Computed values

PBE0-D3(BJ) run on gas-phase reaction Co(C2H4)(CO)2(NO) → Co(CO)2(NO) + C2H4 (remark: this method missed its lab check; the functionals disagree widely) finished: bond dissociation enthalpy at 298 K = 100.9 kJ/mol, reaction entropy at 298 K and 1 bar = 164 J/(mol K)
ωB97M-V//ωB97X-D3(BJ) run on gas-phase dissociative electron attachment e⁻ + FeCpCl → FeCl + Cp⁻ (remark: not checked against measurements; a ground state's spin is unsure) finished: thermochemical threshold energy at 0 K = 2.13 eV
r²SCAN run on AsNb in I41md, no. 109, freestanding 1.21 nm (100) film, 7 monolayers (remark: not checked against measurements; magnetic here, unlike the bulk, perhaps spuriously) finished: excess energy over the bulk crystal (0 K) = 0.432 eV/atom, excess energy per nominal surface area (0 K) = 2.37 J/m²
r²SCAN run on amorphous phase of In-Ga-Zn-O with 1:3:6 cation stoichiometry, Zn atom (bonded to 4 O; 3.61 Å from the defect) at an O vacancy holding one H (charge -1; as H on metal; the missing O was bonded to 1 In and 2 Zn; nearest metals Zn at 1.8 Å, In at 2.1 Å, Zn at 2.8 Å, Zn at 2.8 Å and Zn at 3.0 Å) (remark: such values missed their lab check; a learned potential made the glass; it may ionize in a larger cell; metals trap two of the electrons, and in HSE06 such forms are almost never as stable as charge +1) finished: quadrupole coupling C_Q of ⁶⁷Zn = 15.4 MHz, field-gradient asymmetry η = 0.52
r²SCAN ΔSCF on r²SCAN+rVV10 geometries run on pristine Cu(111), Si atom (bonded to 3 H and Cl, and to 2 Cu of the surface) of intact adsorbed SiH3Cl, adsorbed at an areal density of 1.14/nm² (remark: its lab check passed, but had no case like this; at best metastable, as a reacted form is lower) finished: core-level Si 2p3/2 binding energy (from the Fermi level, calibrated to one measured line) = 100.80 eV
r²SCAN+rVV10 run on BSG oxide with a 4:15 B-to-Si atomic ratio (simulation cell Si30B8O72), reaction B-O + HF → B-F + H-O of one molecule with one B-O bond, in the pre-reaction complex at a representative 1.36 Å B–O bond, attacked B coordinated by 3 O, leaving O by 1 B and 1 Si at 145° to the bond (remark: the glass is a bond-switching model) finished: Bader charge of the attacked B = 2.43 e, Bader charge of the leaving O = -1.63 e, Bader charge of the molecule's F = -0.80 e, Bader charge of the transferred H = 0.76 e
harmonic transition-state theory on optB88-vdW//rev-vdW-DF2 run on elementary step AlH(CH3)2* + * → AlH(CH3)* + CH3* on Al-terminated RuAl(100) (remark: the same calculation in rev-vdW-DF2 missed its lab check on barriers; the saddle has no imaginary mode on a rigid slab) finished: log10 of the forward rate constant in s⁻¹ (200 °C) = 5.6, log10 of the forward rate constant in s⁻¹ (300 °C) = 6.8, log10 of the forward rate constant in s⁻¹ (400 °C) = 7.6, log10 of the backward rate constant in s⁻¹ (300 °C, per site at unit coverages) = 9.4, log10 of the reaction probability per collision from the gas (300 °C) = 0.0
scalar-relativistic PBE0 run on free pair of neutral sulfur and iron atoms, ΔE = E_pair − ΣE_atom, lowest electronic state identified (remark: not checked against measurements) finished: interaction energy (0.5 Å apart) = 820.9 eV, interaction energy (0.6 Å apart) = 476.0 eV, interaction energy (0.7 Å apart) = 278.2 eV, interaction energy (0.8 Å apart) = 158.0 eV, interaction energy (0.9 Å apart) = 92.19 eV, interaction energy (1 Å apart) = 56.45 eV
r²SCAN+rVV10 run on a free-standing (001) film of 6 cation layers cut from monoclinic (P21/c) ZrO2, at -1.5% biaxial strain, bare (remark: not checked against measurements) finished: in-plane stress along the cell's 5.05 Å edge (of the equally strained bulk crystal, positive if tensile) = -6.18 GPa, in-plane stress perpendicular to the cell's 5.05 Å edge (of the equally strained bulk crystal, positive if tensile) = -6.64 GPa, in-plane shear stress magnitude along the cell's 5.05 Å edge (of the equally strained bulk crystal) = 0.00 GPa, surface stress along the cell's 5.05 Å edge (positive if tensile) = 3.27 N/m, surface stress perpendicular to the cell's 5.05 Å edge (positive if tensile) = 5.91 N/m, magnitude of the shear surface stress along the cell's 5.05 Å edge = 5.25 N/m
TASK run on interstitial H near the interface of amorphous ZrO2 on amorphous Al2O3, 5.8 Å into the amorphous ZrO2 from interface 2, bonded to 1 O at charge +1, bonded to 2 Zr at charge -1 (remark: one site in one model; the H stays a proton, with its electrons on the stack's own atoms; the same calculation in HSE06 missed its lab check) finished: effective correlation energy U (charge 0) = -1.75 eV
harmonic transition-state theory on RPBE//rev-vdW-DF2 run on Rh(111) surface reaction step Al(CH3)3F(s) + RhF5(s) → Al(CH3)2F(s) + Rh(CH3)F5(s), with (s) denoting an adsorbed surface species (remark: a bond is so stretched that an adsorbate may be little more than its pieces; a pose with a barely broken bond is lower; only an estimate, as no saddle converged; further bonds break past the saddle) finished: log10 of the forward rate constant in s⁻¹ (200 °C, per site at unit coverages) = -0.9, log10 of the forward rate constant in s⁻¹ (300 °C, per site at unit coverages) = 1.4, log10 of the forward rate constant in s⁻¹ (400 °C, per site at unit coverages) = 3.0
r²SCAN+rVV10 run on a shorted capacitor of polar (Pca21) Hf0.5Zr0.5O2 (111) between Ru(0001) electrodes, 6 cation planes thick, ordered alloy, hcp Ru strained to fit the film, abrupt single-domain model, polarization counted from cubic fluorite, with 1/2 O removed and 1/2 N added for each outermost cation at its top interface, polarized toward the top interface (remark: not checked against measurements) finished: out-of-plane zero-field polarization of the structure in the film's middle (counted from cubic fluorite) = 30.2 μC/cm², electric displacement field in the film's middle = 29.7 μC/cm², out-of-plane strain in the film's middle (relative to the bulk at the same in-plane lattice) = 0.1 %, mean out-of-plane polar cation-anion offset in the bulk = 0.17 Å